First-principles data

At the G0W0@r²SCAN, with the vacuum from r²SCAN level, the (110) surface plane of thortveitite-type calcium pyroarsenate [C2/m] shows an electron affinity by G0W0 at the most stable face of 1.60 eV and an ionisation energy by G0W0 at the most stable face of 8.58 eV.